Computed values

Compound, Space group, Case, Theory, Remark, (2+/0) CTL above the VBM [eV], (2+/0) CTL below the CBM [eV]
Ge3Te2Se, No. 164, missing Te atom, r2SCAN+rVV10 with HSE06 band edges, further charges may be stable, 0.09, 0.34